## amorphous In-Ga-Zn-O (In:Ga:Zn = 1:3:2), O atom (neighbours Ga at 1.90 Å (which has 3 O), Ga at 1.91 Å (4 O), Zn at 2.17 Å (5 O), In at 2.19 Å (5 O); 2.96 Å from the defect) at an O vacancy (charge 0; the missing O was bonded to 1 In and 2 Ga; nearest metals Ga at 1.5 Å, Ga at 1.6 Å, In at 2.7 Å, Zn at 3.3 Å and In at 3.5 Å), 1 eV broadening applied, energy calibrant: measured ZnO peak
LAK with a full core hole on r²SCAN geometries results
remark: not checked against measurements; a learned potential made the glass
peak cross-section of the O K-edge absorption (1st of 2 peaks): 1.10 Mb
peak cross-section of the O K-edge absorption (2nd of 2 peaks): 0.35 Mb

## baddeleyite (ZrO2), complex formed by substitutional Mg on the Zr site and substitutional C on the O site, charge +2, on the O site with 3 Zr at 2.05 to 2.16 Å, atom: Mg with 6 O at 1.96 to 2.45 Å and 1 C at 2.35 Å, part of the defect
PBEsol ΔSCF on r²SCAN geometries results
remark: such values missed their lab check, which had only other elements; the frozen core may make Mg's shifts 10 to 20% too large
core-level Mg 2p binding-energy shift (relative to Mg on Zr's site at charge -2): 0.89 eV

## the gas-phase dissociative ionization e⁻ + tBuF → CH3CF(CH2)CH3⁺ (rearranged) + H + 2 e⁻, parent molecule: tert-butyl fluoride
r²SCAN-D4//ωB97X-D3(BJ) results
thermochemical threshold energy at 0 K: 11.11 eV

## diamond cubic Si in #227, complex formed by O in an interstitial position and F in an interstitial position, charge +1, C1 but nearly Cs symmetry, local vibrational mode: the highest of 3, an asymmetric Si-O-Si stretch
PBEsol at r²SCAN's lattice results
harmonic wavenumber (64-site cell, one k-point): 961 cm-1

## single Hf atom on freestanding monolayer 1H-MoSe2 with one Mo and three adjacent Se atoms removed from the upper face
HSE06+rVV10 on r²SCAN+rVV10 geometries results
remark: the same calculation in r2SCAN+rVV10 missed its lab check
binding energy (at its deepest site, against the free atom, positive if bound): 8.52 eV
energy relative to an adatom on the pristine sheet (at its deepest site): -6.31 eV

## loss of one I atom from adsorbed MoOI4 to the surface, forming MoOI3* and I*, on Si-terminated MoSi2(112) in the tetragonal phase
RPBE//rev-vdW-DF2 results
remark: this method puts whole depositions too far uphill; the surface itself rearranges
reaction energy (each species adsorbed separately): -1.13 eV

## the gas-phase ion-pair formation e⁻ + nBuSH → CH3CH2CH2CH2S⁺ (rearranged) + H⁻ + e⁻, parent molecule: 1-butanethiol
PBE0-D3(BJ)//ωB97X-D3(BJ) results
remark: not checked against measurements
thermochemical threshold energy at 0 K: 9.03 eV

## unsupported ultrathin film of rutile-phase SnO2 (P42/mnm) consisting of 8 cation planes parallel to (100), before adsorption
one-shot HSE06 on r²SCAN+rVV10 orbitals and geometries results
remark: not checked against measurements; a one-shot gap may be too wide; the k-mesh can miss a band edge
electron affinity (from the bulk band edge, mean of both faces): 6.39 eV

## monoclinic HfO2 in #14, complex formed by H in an interstitial position and substitutional S on the O site, charge -1, on the O site with 3 Hf at 2.04 to 2.14 Å, atom: O with 3 Hf at 2.01 to 2.32 Å, 2.7 Å from the defect
r2SCAN results
Bader charge of O (ground state): -1.29 e
change in the Bader charge of O (from the perfect crystal): 0.00 e

## β-Si3N4, complex formed by H in an interstitial position and a Si vacancy, charge -3, atom: N with 2 Si at 1.62 Å, 1.9 Å from the defect
r2SCAN results
Bader charge of N (ground state): -2.21 e
change in the Bader charge of N (from the perfect crystal): 0.10 e

## hexagonal GaN, substitutional Si on the N site, charge -1, C3v symmetry, local vibrational mode: the highest of 2, 2-fold degenerate, in a phonon gap
r2SCAN results
remark: its lab check passed, but had no case like this
isotope shift of the harmonic wavenumber (³⁰Si in place of ²⁸Si at the defect's Si): -11.8 cm-1

## marcasite-type CuSe2, r2SCAN-relaxed structure, c < a < b
LAK + Boltzmann transport with a constant mean free path results
remark: the same calculation in r2SCAN missed its lab check
apparent carrier density from the size of the mean Hall coefficient at 295 K: 2.95 ×10²² cm⁻³
Hall mobility at 295 K per nm of mean free path: 1.55 cm²/(V s)